Computed values

Compound; Symmetry; System; Functional; Result
LiPtCd2; Fm-3m, No. 225; on the lattice of LiPtIn2; PBE; "DOS within ~0.2 eV of EF 0.341 states/eV per atom; Fermi velocity averaged over the Fermi surface 9.905 10⁵ m/s"
Pb2HfRuO6; C2/m, No. 12; -; PBEsol; "DOS within ~0.2 eV of EF 0.303 states/eV per atom; DOS spin polarization near EF -87.23 %; maximum local spin moment 1.348 μ_B"
cubic perovskite lanthanum cobaltate; -; -; PBEsol; "DOS within ~0.2 eV of EF 0.841 states/eV per atom; DOS spin polarization near EF -80.35 %"
PtNi3Si4; Amm2, No. 38; -; PBEsol; DOS within ~0.2 eV of EF 0.268 states/eV per atom